Simulation summary

| formula | space group | case | functional | remark | result |
|---|---|---|---|---|---|
| CrMoFe2As4 | Pm | - | DFT-PBEsol | - | volume 14.1 Å³/atom |
| TaNb2WC4 | R3m | R3m configuration, 10% heteroatomic pairs | MACE-MPA-0 (machine-learned potential) | - | volume 11.1 Å³/atom |
| La3Ru2Ge3 | C2/m | ε_biax = +1% in the (010) plane | DFT-r2SCAN | - | volume 24.0 Å³/atom |
| Pb2MgSe3 | Immm | ε_biax = +1% in the (001) plane | DFT (LDA) | - | average electron effective mass 0.18 m0 |
| YAuOTe | Cmme | using the YAuOSe cell parameters | DFT-HSE06 | - | theoretical lowest direct bandgap 0.909 eV |
| Mn4Co2PdNi | Amm2 | - | PET-OMat-S (machine-learned potential) | without LO-TO splitting | top zone-centre optical mode 289 cm^-1 |
| MgHg2ZnTe4 | R3m | - | DFT-HSE06 | doubtful: it includes the strain energy of another functional's geometry | formation enthalpy -0.30 eV/atom |
| Ir3RuO8 | Immm | uniaxial strain ε = +1% along [100] | DFT-PBEsol | - | electronic DOS in a window of about ±0.4 eV centered on the Fermi energy 0.466 states/eV per atom; strain energy per atom 1.654 meV per atom; uniaxial tensile stress (negative in compression) 5.101 GPa |
| Rh2ZnAuBi8 | I4/mmm | - | DFT-r2SCAN | - | electronic DOS in a window of about ±0.4 eV centered on the Fermi energy 0.336 states/eV per atom |
| Sc3Cu2Zn | P4/mmm | - | r2SCAN+SOC | - | electronic DOS in a window of about ±0.2 eV centered on the Fermi energy 0.626 states/eV per atom |
| HfNi4Au | F-43m | - | SevenNet-l3i5 (machine-learned potential) | - | Hill shear modulus 60.33 GPa; Hill-averaged Young's modulus 165.5 GPa; elastic constant C11 276.0 GPa; elastic constant C12 184.8 GPa; elastic constant C44 72.77 GPa; VRH Poisson's ratio 0.372 |
| CsLuCdTe3 | Cmcm | - | DFT-PBEsol | - | formation enthalpy -1.02 eV/atom |